Calculated properties

tetragonal WO3 (space group P4/ncc), (100) surface, 7.9 Å film
functional: DFT (PBEsol)
surface energy: 0.97 J/m2

WInAl₅O₁₂ (space group P1, no. 1)
functional: DFT (PBEsol)
calculated band gap: 2.79 eV

wurtzite aluminium phosphide(11-20) surface (space group P6₃mc, no. 186), 7.8-Å-thick slab
functional: DFT (PBE)
electron affinity: 3.93 eV

ordered Hf₀.₅Zr₀.₅SnS₄ (space group Pm, no. 6), two-dimensional structure, 2L
functional: rev-vdW-DF2
electron affinity: 5.60 eV

In2S3 (space group R-3), (11-20) surface, 6.5 Å film
functional: PBE+D3
electron affinity: 4.22 eV

ScGa2AlN4 (space group Cm)
functional: SevenNet-l3i5 (machine-learned potential)
transverse speed of sound in a polycrystal: 4.093 km/s
elastic Debye temperature: 633.4 K

BiSbSeTe₂ (space group R3m, no. 160), two-dimensional structure, 3L
functional: DFT-LDA
remark: doubtful
electron affinity: 4.44 eV

GeSi3 (space group P3m1), neutral Si vacancy (next to 3 Ge and 1 Si), under -1.5% of biaxial strain in the (0001) plane, 36-atom cell, Si-rich
functional: PET-OMat-S (machine-learned potential)
formation energy: 2.60 eV